GGA-PBEsol predicts that CrN (I4/mmm, no. 139) (under biaxial strain of +2.4% in the (001) plane) has a magnetization M of 0.00 Bohr magnetons per atom.

optB88-vdW predicts that TiPtS2Se2 (P2/m) has a ΔHf of -0.85 eV/atom.